Relaxed structures from a DFT study of Ni on Si's site at the 90° Shockley partial in Si (Fd-3m)

They can include metastable forms and reference structures, such as a clean host or a free molecule. Learned potentials proposed many of the starting structures, and made any amorphous part.

The defect in the dipole's cell (NiSi575), relaxed in r2SCAN:
576
Lattice="18.8433 -18.9121 -0.0004 21.0148 18.9121 -0.0003 0 0 15.3992" pbc="T T T"
Si 16.457 -12.987 0.05
Si 23.085 -12.987 0.049
Si 18.673 -12.198 0.043
Si 25.257 -12.151 0.043
Si 11.932 -9.845 0.032
Si 18.645 -9.837 0.001
Si 14.171 -9.045 0
Si 9.706 -5.786 0.048
Si 30.72 5.801 0.039
Si 32.95 6.668 0.048
Si 26.255 9.057 -0.002
Si 15.193 9.836 -0.002
Si 21.785 9.852 -0.002
Si 28.495 9.859 0.03
Si 15.16 12.166 0.049
Si 21.75 12.212 0.045
Si 21.006 -16.149 0.106
Si 16.553 -15.347 0.094
Si 7.474 -6.654 0.052
Si 9.695 -3.37 0.069
Si 31.763 -2.879 0.112
Si 5.061 -2.747 0.113
Si 35.356 2.758 0.106
Si 8.647 2.902 0.134
Si 30.729 3.387 0.053
Si 4.34 3.572 0.106
Si 17.33 13.005 0.058
Si 23.966 12.999 0.051
Si 17.195 15.355 0.126
Si 23.863 15.36 0.098
Si 19.383 16.16 0.119
Si 37.937 -0.391 0.196
Si 2.477 0.405 0.198
Si 4.735 -0.39 0.265
Si 35.681 0.402 0.258
Si 31.34 -0.594 0.492
Si 9.089 0.622 0.536
Si 29.055 -0.524 1.318
Si 11.361 0.63 1.425
Si 28.724 -2.763 1.743
Si 15.747 -0.394 1.689
Si 22.423 -0.385 1.743
Si 18.01 0.395 1.748
Si 24.686 0.404 1.676
Si 26.506 -3.553 1.794
Si 13.152 -3.472 1.824
Si 19.915 -3.539 1.823
Si 15.454 -2.74 1.817
Si 22.156 -2.734 1.81
Si 18.288 2.744 1.813
Si 24.977 2.749 1.808
Si 11.776 2.912 1.788
Si 27.279 3.476 1.811
Si 13.99 3.599 1.804
Si 20.524 3.55 1.821
Si 15.296 -9.838 1.93
Si 21.959 -9.834 1.923
Si 28.52 -9.784 1.879
Si 17.529 -9.053 1.919
Si 24.157 -9.02 1.915
Si 17.565 -6.69 1.876
Si 24.199 -6.674 1.876
Si 13.087 -5.853 1.879
Si 19.8 -5.898 1.867
Si 26.411 -5.89 1.862
Si 14.052 5.939 1.851
Si 20.632 5.91 1.865
Si 27.34 5.859 1.873
Si 16.259 6.705 1.869
Si 22.865 6.701 1.871
Si 9.688 6.809 1.871
Si 16.279 9.049 1.916
Si 22.898 9.064 1.917
Si 25.129 9.849 1.928
Si 11.878 9.884 1.916
Si 18.475 9.855 1.922
Si 17.694 -16.139 2.026
Si 19.892 -15.345 2.022
Si 13.089 -13.019 1.979
Si 19.79 -12.988 1.974
Si 15.317 -12.21 1.968
Si 21.989 -12.19 1.967
Si 10.815 -9.024 1.958
Si 30.694 -6.676 1.968
Si 10.828 -6.619 1.961
Si 32.908 -5.989 1.98
Si 6.317 -5.885 1.983
Si 6.241 -3.512 2.023
Si 8.464 -2.647 2.031
Si 31.95 2.651 2.02
Si 5.439 2.773 2.041
Si 34.173 3.519 2.016
Si 7.567 3.667 2.046
Si 7.51 6 1.974
Si 29.597 6.629 1.953
Si 29.61 9.035 1.956
Si 18.435 12.209 1.972
Si 25.104 12.22 1.969
Si 20.632 13.005 1.976
Si 20.518 15.361 2.024
Si 22.719 16.154 2.029
Si 32.759 -3.674 2.056
Si 34.909 -2.765 2.066
Si 1.405 -0.397 2.116
Si 39.011 0.412 2.113
Si 34.606 -0.411 2.203
Si 5.804 0.425 2.213
Si 8.084 -0.309 2.395
Si 32.329 0.307 2.372
Si 12.375 -0.303 3.42
Si 28.062 0.295 3.377
Ni 29.512 -3.792 3.545
Si 25.765 -0.4 3.576
Si 14.67 0.408 3.589
Si 16.559 -3.537 3.748
Si 23.232 -3.526 3.737
Si 18.823 -2.75 3.742
Si 25.464 -2.746 3.705
Si 12.026 -2.645 3.741
Si 19.088 -0.399 3.678
Si 21.344 0.409 3.674
Si 28.403 2.64 3.732
Si 14.998 2.752 3.72
Si 21.612 2.76 3.741
Si 17.221 3.54 3.742
Si 23.873 3.548 3.74
Si 10.773 3.76 3.739
Si 18.642 -9.839 3.849
Si 25.245 -9.799 3.845
Si 20.858 -9.045 3.84
Si 27.451 -9.017 3.807
Si 14.201 -6.666 3.809
Si 20.894 -6.686 3.796
Si 27.472 -6.677 3.803
Si 16.457 -5.9 3.795
Si 23.111 -5.882 3.788
Si 17.324 5.896 3.788
Si 23.972 5.911 3.79
Si 10.779 6.066 3.781
Si 12.996 6.747 3.777
Si 19.539 6.7 3.795
Si 26.227 6.675 3.801
Si 12.997 9.071 3.806
Si 19.57 9.059 3.84
Si 26.255 9.057 3.847
Si 15.197 9.836 3.847
Si 21.784 9.852 3.847
Si 16.552 -15.349 3.942
Si 16.455 -12.989 3.898
Si 23.091 -12.98 3.898
Si 18.671 -12.2 3.892
Si 25.266 -12.14 3.893
Si 11.931 -9.849 3.882
Si 14.17 -9.047 3.85
Si 7.474 -6.654 3.902
Si 9.706 -5.786 3.898
Si 9.695 -3.37 3.919
Si 30.725 3.378 3.907
Si 30.718 5.795 3.89
Si 32.948 6.663 3.898
Si 28.494 9.858 3.881
Si 15.161 12.169 3.903
Si 21.75 12.213 3.893
Si 17.333 13 3.903
Si 23.965 13 3.9
Si 23.862 15.36 3.945
Si 21.009 -16.145 3.955
Si 29.693 -5.927 3.993
Si 31.545 -2.993 3.971
Si 5.061 -2.747 3.961
Si 37.935 -0.392 4.043
Si 2.478 0.407 4.046
Si 35.355 2.755 3.953
Si 8.647 2.9 3.982
Si 4.344 3.576 3.955
Si 17.213 15.352 3.952
Si 19.395 16.162 3.953
Si 4.735 -0.39 4.114
Si 35.676 0.397 4.105
Si 31.323 -0.669 4.333
Si 9.089 0.621 4.386
Si 29.071 -0.742 5.184
Si 11.36 0.63 5.275
Si 28.805 -3.098 5.512
Si 15.746 -0.393 5.539
Si 24.682 0.402 5.522
Si 26.513 -3.626 5.605
Si 22.42 -0.385 5.592
Si 18.009 0.396 5.597
Si 11.776 2.912 5.637
Si 28.521 -9.801 5.731
Si 17.564 -6.69 5.725
Si 24.157 -6.704 5.723
Si 13.086 -5.853 5.729
Si 19.799 -5.899 5.715
Si 26.361 -5.948 5.71
Si 13.151 -3.472 5.673
Si 19.913 -3.54 5.67
Si 15.453 -2.739 5.666
Si 22.153 -2.735 5.653
Si 18.287 2.745 5.662
Si 24.975 2.747 5.657
Si 27.276 3.476 5.656
Si 13.99 3.6 5.653
Si 20.523 3.551 5.67
Si 14.052 5.939 5.699
Si 20.631 5.91 5.714
Si 27.34 5.859 5.721
Si 16.259 6.703 5.719
Si 22.864 6.702 5.72
Si 9.684 6.795 5.719
Si 13.088 -13.024 5.828
Si 19.785 -12.994 5.823
Si 15.316 -12.213 5.817
Si 21.983 -12.2 5.817
Si 15.295 -9.84 5.779
Si 21.947 -9.847 5.77
Si 17.528 -9.054 5.768
Si 10.815 -9.025 5.808
Si 24.143 -9.043 5.764
Si 30.767 -6.846 5.813
Si 10.828 -6.619 5.811
Si 32.927 -5.995 5.85
Si 6.316 -5.885 5.833
Si 7.506 5.992 5.824
Si 29.597 6.628 5.803
Si 16.281 9.046 5.765
Si 29.61 9.034 5.806
Si 22.897 9.065 5.766
Si 11.912 9.763 5.753
Si 25.129 9.849 5.776
Si 18.476 9.855 5.771
Si 18.437 12.209 5.82
Si 25.104 12.22 5.818
Si 20.634 13.005 5.824
Si 17.692 -16.143 5.875
Si 19.889 -15.349 5.871
Si 32.778 -3.668 5.854
Si 6.24 -3.512 5.872
Si 34.927 -2.772 5.867
Si 8.463 -2.647 5.881
Si 31.955 2.635 5.857
Si 5.437 2.77 5.891
Si 34.175 3.512 5.864
Si 7.566 3.661 5.895
Si 20.518 15.36 5.868
Si 22.718 16.154 5.876
Si 1.404 -0.397 5.963
Si 34.601 -0.421 6.049
Si 39.009 0.409 5.961
Si 5.803 0.423 6.063
Si 8.084 -0.31 6.245
Si 32.315 0.283 6.203
Si 28.056 0.251 7.2
Si 12.375 -0.302 7.27
Si 25.762 -0.41 7.414
Si 14.669 0.408 7.439
Si 25.481 -2.755 7.528
Si 19.086 -0.398 7.528
Si 21.342 0.41 7.522
Si 20.888 -6.689 7.647
Si 27.43 -6.738 7.641
Si 16.456 -5.9 7.645
Si 23.103 -5.887 7.639
Si 29.667 -3.781 7.578
Si 16.558 -3.536 7.597
Si 23.241 -3.534 7.566
Si 18.822 -2.75 7.59
Si 12.026 -2.645 7.591
Si 28.406 2.615 7.551
Si 14.997 2.752 7.571
Si 21.61 2.761 7.59
Si 17.221 3.539 7.592
Si 23.872 3.548 7.587
Si 10.773 3.757 7.59
Si 17.324 5.896 7.638
Si 23.971 5.911 7.639
Si 10.78 6.062 7.633
Si 13.003 6.725 7.641
Si 19.538 6.7 7.645
Si 26.225 6.677 7.648
Si 16.455 -12.99 7.748
Si 23.082 -12.993 7.749
Si 18.671 -12.202 7.741
Si 25.255 -12.161 7.744
Si 11.93 -9.851 7.731
Si 18.641 -9.841 7.699
Si 25.226 -9.828 7.695
Si 27.423 -9.056 7.658
Si 14.17 -9.048 7.7
Si 20.856 -9.048 7.689
Si 14.2 -6.666 7.658
Si 29.654 -6.082 7.694
Si 9.705 -5.786 7.748
Si 30.728 3.363 7.747
Si 30.718 5.786 7.735
Si 32.948 6.66 7.747
Si 13.012 9.039 7.678
Si 19.569 9.059 7.691
Si 26.254 9.059 7.696
Si 15.203 9.827 7.701
Si 21.783 9.853 7.697
Si 28.494 9.859 7.73
Si 21.749 12.213 7.742
Si 23.964 13.002 7.748
Si 21.004 -16.152 7.805
Si 16.552 -15.35 7.791
Si 7.473 -6.653 7.752
Si 9.694 -3.37 7.77
Si 31.784 -2.904 7.835
Si 5.06 -2.747 7.81
Si 35.355 2.753 7.802
Si 8.646 2.897 7.833
Si 4.338 3.567 7.806
Si 15.181 12.16 7.761
Si 17.345 13 7.757
Si 17.207 15.35 7.788
Si 23.861 15.361 7.793
Si 19.391 16.16 7.794
Si 37.934 -0.394 7.89
Si 2.476 0.403 7.896
Si 35.675 0.395 7.95
Si 4.734 -0.391 7.963
Si 31.331 -0.623 8.214
Si 9.088 0.619 8.236
Si 29.06 -0.626 9.085
Si 11.36 0.628 9.126
Si 15.745 -0.391 9.39
Si 22.422 -0.386 9.437
Si 18.009 0.396 9.447
Si 24.685 0.399 9.366
Si 26.44 -3.591 9.488
Si 13.152 -3.471 9.523
Si 19.919 -3.54 9.513
Si 28.65 -2.904 9.458
Si 15.454 -2.738 9.517
Si 22.162 -2.737 9.491
Si 18.286 2.745 9.513
Si 24.978 2.745 9.5
Si 11.776 2.91 9.489
Si 27.282 3.467 9.489
Si 13.992 3.591 9.51
Si 20.522 3.552 9.52
Si 15.296 -9.837 9.629
Si 21.948 -9.844 9.621
Si 28.522 -9.803 9.581
Si 17.529 -9.053 9.618
Si 24.143 -9.038 9.613
Si 30.746 -6.805 9.622
Si 17.563 -6.689 9.575
Si 24.167 -6.694 9.57
Si 13.088 -5.853 9.579
Si 19.797 -5.898 9.566
Si 26.372 -5.929 9.554
Si 14.056 5.927 9.561
Si 20.629 5.911 9.564
Si 27.341 5.854 9.559
Si 29.598 6.625 9.648
Si 16.261 6.699 9.572
Si 22.862 6.703 9.569
Si 9.686 6.794 9.57
Si 16.284 9.043 9.62
Si 22.895 9.066 9.616
Si 11.908 9.795 9.595
Si 18.478 9.853 9.624
Si 25.126 9.853 9.623
Si 17.692 -16.143 9.725
Si 19.889 -15.349 9.722
Si 13.092 -13.017 9.678
Si 19.785 -12.993 9.673
Si 15.319 -12.208 9.667
Si 21.983 -12.198 9.667
Si 10.815 -9.025 9.657
Si 10.829 -6.619 9.66
Si 32.921 -5.986 9.686
Si 6.315 -5.884 9.683
Si 32.864 -3.655 9.748
Si 6.238 -3.512 9.723
Si 34.988 -2.76 9.74
Si 8.461 -2.648 9.732
Si 31.958 2.656 9.714
Si 5.436 2.768 9.742
Si 34.179 3.522 9.713
Si 7.565 3.659 9.746
Si 7.507 5.99 9.675
Si 29.61 9.032 9.653
Si 18.442 12.208 9.675
Si 25.101 12.224 9.667
Si 20.637 13.004 9.676
Si 20.516 15.359 9.715
Si 22.717 16.152 9.724
Si 1.404 -0.399 9.813
Si 39.01 0.409 9.808
Si 34.617 -0.414 9.904
Si 5.801 0.421 9.914
Si 8.083 -0.31 10.095
Si 32.336 0.318 10.069
Si 12.375 -0.303 11.121
Si 28.047 0.32 11.075
Si 25.756 -0.393 11.271
Si 14.67 0.408 11.294
Si 29.655 -3.746 11.405
Si 16.564 -3.536 11.445
Si 23.209 -3.527 11.431
Si 18.831 -2.75 11.438
Si 25.428 -2.736 11.401
Si 12.027 -2.645 11.441
Si 19.088 -0.398 11.376
Si 21.343 0.408 11.369
Si 28.399 2.66 11.415
Si 14.997 2.753 11.429
Si 21.612 2.76 11.437
Si 17.221 3.538 11.444
Si 23.874 3.548 11.433
Si 10.773 3.758 11.441
Si 18.641 -9.84 11.549
Si 25.227 -9.824 11.544
Si 14.172 -9.046 11.55
Si 20.856 -9.046 11.54
Si 27.423 -9.048 11.504
Si 14.202 -6.664 11.509
Si 20.89 -6.688 11.497
Si 27.428 -6.728 11.486
Si 29.645 -6.048 11.518
Si 16.459 -5.899 11.496
Si 23.104 -5.884 11.489
Si 17.324 5.894 11.491
Si 23.971 5.912 11.485
Si 10.78 6.063 11.484
Si 12.999 6.739 11.49
Si 19.538 6.7 11.497
Si 26.224 6.682 11.486
Si 13.003 9.059 11.523
Si 19.569 9.059 11.544
Si 26.254 9.062 11.539
Si 15.199 9.833 11.549
Si 21.783 9.853 11.549
Si 16.554 -15.348 11.642
Si 16.456 -12.988 11.599
Si 23.082 -12.991 11.599
Si 18.672 -12.2 11.592
Si 25.255 -12.157 11.593
Si 11.932 -9.847 11.581
Si 7.474 -6.654 11.601
Si 9.706 -5.786 11.597
Si 9.694 -3.37 11.619
Si 30.729 3.382 11.602
Si 30.719 5.798 11.588
Si 32.951 6.666 11.597
Si 28.494 9.859 11.578
Si 15.17 12.166 11.604
Si 21.75 12.214 11.596
Si 17.341 13.002 11.606
Si 23.965 13 11.602
Si 23.854 15.359 11.647
Si 21.004 -16.152 11.656
Si 31.776 -2.884 11.673
Si 5.054 -2.748 11.662
Si 37.943 -0.392 11.742
Si 2.474 0.402 11.746
Si 35.358 2.759 11.653
Si 8.646 2.898 11.683
Si 4.337 3.568 11.656
Si 17.241 15.354 11.657
Si 19.415 16.162 11.656
Si 4.732 -0.391 11.814
Si 35.688 0.404 11.802
Si 31.336 -0.602 12.061
Si 9.089 0.619 12.087
Si 29.062 -0.6 12.929
Si 11.36 0.63 12.976
Si 15.749 -0.396 13.24
Si 24.678 0.411 13.221
Si 26.437 -3.577 13.335
Si 28.645 -2.879 13.283
Si 22.418 -0.382 13.289
Si 18.012 0.394 13.297
Si 11.775 2.912 13.34
Si 27.268 3.511 13.339
Si 28.521 -9.793 13.429
Si 17.568 -6.688 13.427
Si 24.171 -6.688 13.42
Si 13.088 -5.852 13.429
Si 19.803 -5.897 13.419
Si 26.376 -5.915 13.403
Si 13.154 -3.471 13.373
Si 19.914 -3.538 13.372
Si 15.458 -2.741 13.365
Si 22.152 -2.731 13.358
Si 18.29 2.743 13.363
Si 24.975 2.757 13.352
Si 20.526 3.549 13.369
Si 13.988 3.606 13.363
Si 14.047 5.949 13.417
Si 20.633 5.909 13.414
Si 27.334 5.883 13.408
Si 16.258 6.703 13.422
Si 22.866 6.7 13.419
Si 9.685 6.803 13.419
Si 11.9 9.824 13.442
Si 13.094 -13.013 13.529
Si 19.787 -12.991 13.524
Si 15.32 -12.206 13.518
Si 21.984 -12.196 13.517
Si 15.298 -9.835 13.48
Si 21.95 -9.841 13.471
Si 17.531 -9.051 13.469
Si 10.816 -9.022 13.507
Si 24.146 -9.032 13.463
Si 30.731 -6.77 13.465
Si 10.829 -6.618 13.51
Si 32.914 -5.978 13.53
Si 6.316 -5.885 13.533
Si 7.508 5.995 13.524
Si 29.597 6.634 13.5
Si 16.278 9.046 13.469
Si 29.611 9.038 13.504
Si 22.898 9.064 13.466
Si 25.13 9.846 13.475
Si 18.473 9.856 13.476
Si 18.434 12.211 13.526
Si 25.104 12.218 13.519
Si 20.632 13.005 13.528
Si 17.692 -16.141 13.577
Si 19.889 -15.348 13.572
Si 32.854 -3.647 13.587
Si 6.238 -3.513 13.572
Si 34.981 -2.756 13.588
Si 8.462 -2.648 13.581
Si 31.961 2.664 13.564
Si 5.437 2.77 13.591
Si 34.181 3.527 13.565
Si 7.566 3.663 13.595
Si 20.513 15.36 13.583
Si 22.714 16.152 13.585
Si 1.404 -0.398 13.666
Si 34.624 -0.408 13.749
Si 39.01 0.41 13.663
Si 5.802 0.423 13.763
Si 8.083 -0.309 13.945
Si 32.35 0.328 13.915
Si 28.034 0.383 14.888
Si 12.376 -0.303 14.97
Si 25.762 -0.381 15.117
Si 14.671 0.406 15.139
Si 29.627 -3.699 15.24
Si 19.089 -0.399 15.229
Si 21.344 0.409 15.224
Si 28.392 2.7 15.25
Si 27.434 -6.716 15.336
Si 16.458 -5.9 15.345
Si 23.118 -5.877 15.344
Si 16.56 -3.537 15.298
Si 23.227 -3.521 15.289
Si 18.824 -2.75 15.294
Si 25.455 -2.727 15.263
Si 12.027 -2.645 15.29
Si 14.999 2.75 15.272
Si 21.613 2.76 15.29
Si 17.222 3.539 15.292
Si 23.875 3.548 15.289
Si 10.773 3.763 15.29
Si 17.325 5.896 15.339
Si 23.972 5.911 15.339
Si 10.778 6.07 15.333
Si 19.54 6.699 15.345
Si 12.988 6.771 15.347
Si 25.23 -9.817 15.393
Si 20.861 -9.043 15.392
Si 27.425 -9.036 15.353
Si 14.202 -6.664 15.358
Si 20.9 -6.684 15.35
Si 29.638 -6.003 15.377
Si 26.227 6.676 15.35
Si 12.983 9.103 15.386
Si 19.57 9.058 15.391
